Within DFT-LDA, monolayer PbS in the SnS structure (relaxed from a polar start) (remark: not checked against measurements; it has no polar well) is found to have a calculated band gap of 1.47 eV.
Within HSE06 on r2SCAN+rVV10 geometries, ZrO₂:(La,Ta) in the polar Pca2₁ phase, on 6.25% and 6.25% of cation sites respectively ((001) film, in-plane biaxial strain 0%, a single quasi-random Zr₂₈La₂Ta₂O₆₄ configuration, best (lowest) unconstrained path found for reversing P in 32 f.u.) is found to have a calculated band gap (at the transition state) of 5.28 eV.
wurtzite AlN with In on 4.17% of the cation sites and La on 4.17% of the cation sites (stress-free, one quasi-random Al44In2La2N48 cell, uniform polarization reversal through the layered hexagonal structure) was studied in HSE06 on r2SCAN+rVV10 geometries, where its calculated band gap (at the transition state) equals 3.73 eV.
an SnS-type monolayer of PbSnSSe (Sn and S above, Pb and Se below) (relaxed from a polar start) was studied in HSE06 on r2SCAN+rVV10 geometries (remark: not checked against measurements; another form is lower than the polar one), where its calculated band gap equals 1.92 eV.
monoclinic (P21/c) ZrO2 with Mg on 6.25% of the cation sites and W on 6.25% of the cation sites (stress-free, one quasi-random Zr28Mg2W2O64 cell) was studied in DFT-LDA (remark: not checked against measurements), where its calculated band gap (counting any defect levels) equals 2.53 eV.
a bilayer of GaSe-type Ga2SSe (S-Ga-Ga-Se from the bottom) on PtSe2 in AbC AccA stacking (sites lettered from the bottom, anions in capitals, strained to a common lattice) was studied in HSE06 on r2SCAN+rVV10 geometries (remark: not checked against measurements), where its calculated band gap equals 1.95 eV.
Within HSE06 on r2SCAN+rVV10 geometries, a HfSSe (Se-Hf-S from the bottom) on SnS₂ bilayer with both layers on AbC sites (stacking order: bottom → top, anions: uppercase, in-plane lattices: strained to match) (remark: not checked against measurements) is found to have a calculated band gap of 1.33 eV.
a SrTiO₃/CaTiO₃ superlattice (perovskite structure, (001) orientation) (3 and 1 cation planes in turn, stress-free, space group Pmc21) was studied in DD-PBE0 on r2SCAN+rVV10 geometries (remark: not checked against measurements), where its calculated band gap equals 3.47 eV.
non-polar orthorhombic (Pbcn) HfO2 with Ba on 6.25% of the cation sites and W on 6.25% of the cation sites (stress-free, one quasi-random Hf28Ba2W2O64 cell) was studied in GGA-PBEsol (remark: not checked against measurements), where its calculated band gap (counting any defect levels) equals 2.87 eV.
Within HSE, polar orthorhombic (Pca21) HfO2 with Mg on 3.12% of the cation sites and Mo on 3.12% of the cation sites (stress-free, one quasi-random Hf30MgMoO64 cell) (remark: not checked against measurements) is found to have a calculated band gap (counting any defect levels) of 3.22 eV.
zinc blende BeO doped with 16.7% Mg on the cation sites (fully relaxed, single Be₄₀Mg₈O₄₈ SQS) was studied in HSE06 on r2SCAN+rVV10 geometries (remark: this method missed its lab check), where its calculated band gap (counting any defect levels) equals 7.98 eV.
parallel bilayer of ZnBr₂ in the CdI₂ structure on SnS₂, stacking AbC–AbC (stacking order: bottom → top, anions: uppercase, in-plane lattices: strained to match) was studied in r2SCAN+rVV10 (remark: not checked against measurements), where its calculated band gap equals 1.98 eV.
Within r2SCAN+rVV10, the P21/c monoclinic phase of HfO₂ with Al dopants on 9.38% of cation sites and V co-dopants on 9.38% (fully relaxed, single Hf₂₆Al₃V₃O₆₄ SQS) (remark: not checked against measurements) is found to have a calculated band gap (counting any defect levels) of 2.23 eV.
polar orthorhombic (Pca21) HfO2 with Al on 6.25% of the cation sites and Nb on 6.25% of the cation sites ((001) film at 0% biaxial strain, one quasi-random Hf28Al2Nb2O64 cell, uniform polarization reversal through the tetragonal structure) was studied in HSE06 on r2SCAN+rVV10 geometries (remark: the tetragonal structure is distorted), where its calculated band gap (at the transition state) equals 4.84 eV.
wz-Al₀.₆₇Sc₀.₃₃N alloyed with As at an anion fraction of 4.17% (zero external stress, single Al₃₂Sc₁₆N₄₆As₂ SQS cell, lowest-lying free (unconstrained) switching path found, 48-f.u. cell) was studied in HSE06 on r2SCAN+rVV10 geometries, where its calculated band gap (at the transition state) equals 3.18 eV.
Within optB86b-vdW, a bilayer of WSiGeN4 (N-Ge-N-W-N-Si-N from the bottom) on WSi2N4 in AbBcBbA CbBaBbC stacking (stacking order: bottom → top, anions: uppercase, in-plane lattices: strained to match) (remark: not checked against measurements) is found to have a calculated band gap of 1.34 eV.
Within HSE06 on r2SCAN+rVV10 geometries, the polar Pca2₁ phase of Hf₀.₅Zr₀.₅O₂ with 3.12 cat.% Al and H on 1.56% of anion sites (0 GPa, one Zr₁₆Hf₁₅AlO₆₃H quasirandom supercell, spatially uniform +P to −P switching, tetragonal pathway) is found to have a calculated band gap (at the transition state) of 5.90 eV.
Within HSE06 on r2SCAN+rVV10 geometries, tetragonal (P42/nmc) ZrO₂ co-doped with 12.5 at.% La and 6.25 at.% W (cation basis) (fully relaxed, single Zr₂₆La₄W₂O₆₄ SQS) (remark: not checked against measurements; the tetragonal cell is distorted, and is tetragonal only on average) is found to have a calculated band gap (counting any defect levels) of 4.41 eV.
Within HSE06 on r2SCAN+rVV10 geometries, polar o-HfO₂ with 12.5% of the cations replaced by Ti ((111) film, in-plane biaxial strain +2%, a single quasi-random Hf₂₈Ti₄O₆₄ configuration, best (lowest) unconstrained path found for reversing P in 32 f.u.) (remark: the saddle is unconfirmed) is found to have a calculated band gap (at the transition state) of 5.07 eV.
(Zn, W) co-doped rutile TiO₂ with 1 Zn and 1 W on Ti sites in 16 formula units (most favourable arrangement found, vanishing stress tensor, Fmm2) was studied in HSE06 on r2SCAN+rVV10 geometries (remark: not checked against measurements), where its calculated band gap equals 3.46 eV.
Within r2SCAN+rVV10, the SnSe₂(1L)/Al₂Se₃(1L) stack (polar Al₂Se₃, α-In₂Se₃ prototype) (1×1 on 1×1 supercell, polar layer strained to match, polarization pointing away from SnSe₂, which sits on the sixfold-coordinated side) (remark: not checked against measurements) is found to have a calculated band gap of 1.12 eV.
calcium and titanium co-doped GaN, hexagonal BN-like polymorph with planarity enforced, 16.7% and 16.7% of cation sites respectively (on a wurtzite-phase (0001) template at +2% epitaxial strain, single quasirandom Ga₃₂Ca₈Ti₈N₄₈ supercell) was studied in HSE06 on r2SCAN+rVV10 geometries (remark: this method missed its lab check), where its calculated band gap (counting any defect levels) equals 2.07 eV.
Within GGA-PBEsol, tetragonal (P42/nmc) ZrO₂ co-doped with 3.12 at.% Ba and 3.12 at.% Mo (cation basis) (fully relaxed, single Zr₃₀BaMoO₆₄ SQS) (remark: not checked against measurements) is found to have a calculated band gap (counting any defect levels) of 2.32 eV.
Gd-doped antipolar orthorhombic Pbca HfO₂ with 12.5% Gd on the cation sites and 3.12% charge-compensating O vacancies on the O sites (in-plane lattice fixed to the polar phase's (001) plane at 0% biaxial strain, most stable orientation of this phase, one Hf₂₈Gd₄O₆₂ special quasirandom structure) was studied in GGA-PBEsol (remark: not checked against measurements; 4f levels left out), where its calculated band gap (counting any defect levels) equals 3.84 eV.
Within r²SCAN, polar Pca2₁ orthorhombic ZrO₂ (+1% biaxial strain relative to the polar phase's (101) plane, lowest-energy orientation for this phase) (remark: not checked against measurements) is found to have a calculated band gap of 4.39 eV.
ZrS₂ under PtSSe (S-Pt-Se from the bottom), AbC BaC-stacked bilayer (stacking order: bottom → top, anions: uppercase, in-plane lattices: strained to match) was studied in optB86b-vdW (remark: not checked against measurements), where its calculated band gap equals 0.60 eV.
Zr-alloyed RP Sr₄Ti₃O₁₀ (2 Ti → Zr per 2 f.u.) (most stable configuration found, cell and ions fully relaxed, P21/c symmetry) was studied in HSE06 on r2SCAN+rVV10 geometries (remark: not checked against measurements; the Ruddlesden-Popper cell can't hold tilts that may lower it), where its calculated band gap equals 3.55 eV.
the polar Pca2₁ phase of ZrO₂ with 6.25 cat.% Ca and compensating vacancies on 3.12% of O sites (biaxially strained (+2%) (001) film, single Zr₃₀Ca₂O₆₂ SQS, coherent polarization reversal, O-crossing path through Pbcm (cation planes traversed)) was studied in HSE06 on r2SCAN+rVV10 geometries (remark: the polar phase is strongly distorted), where its calculated band gap (at the transition state) equals 4.56 eV.
Pb-alloyed RP Sr₅Ti₄O₁₃ (1 Sr → Pb per 2 f.u.) (P1 crystal, free of mechanical stress) was studied in DD-PBE0 on r2SCAN+rVV10 geometries (remark: not checked against measurements), where its calculated band gap equals 2.66 eV.
Within HSE06 on r2SCAN+rVV10 geometries, (La, W):Hf₀.₅Zr₀.₅O₂, antipolar orthorhombic Pbca, La/(all cations) = 6.25%, W/(all cations) = 3.12% (fully relaxed, single Zr₁₅Hf₁₄La₂WO₆₄ SQS) (remark: not checked against measurements) is found to have a calculated band gap (counting any defect levels) of 3.97 eV.
sphalerite-structure Al₀.₇₅Sc₀.₂₅N:(Zn,Zr) with 2.08 at.% Zn and 2.08 at.% Zr relative to all cations (fully relaxed, single Al₃₄Sc₁₂ZrZnN₄₈ SQS) was studied in DFT-LDA (remark: the same calculation in HSE06 missed its lab check), where its calculated band gap (counting any defect levels) equals 2.35 eV.
CaO:Zn (rock salt, 1 Zn_Ca in 16 f.u.) (SG I4mm, σ_ij = 0) was studied in r2SCAN+rVV10 (remark: not checked against measurements; functionals give different space groups), where its calculated band gap equals 4.32 eV.